Calculated properties

According to r2SCAN, LiFe<sub>2</sub>SiP [I4mm, No. 107] (remark: without LO-TO splitting) has an ω<sub>max</sub>(Γ) of 456 cm-1.